Crystal, Space group, Case, Method, Remark, Result
orthorhombic MgZn2O3, "Cmc2_1, #36", "biaxial ε∥ = -1.5%, (001) plane", PBEsol, doubtful: the differences between the cells may be largely numerical noise or rounding, hole effective mass (harmonic mean over directions) 0.770 m₀
monoclinic LuTaO4, "Pc, #7", -, LDA, -, hole effective mass (harmonic mean over directions) 2.436 m₀; Hill shear modulus 73.64 GPa; VRH-averaged elastic modulus E 193.4 GPa; Voigt-Reuss-Hill Poisson ratio ν_VRH 0.313; longitudinal sound speed in the polycrystalline material 5.201 km s⁻¹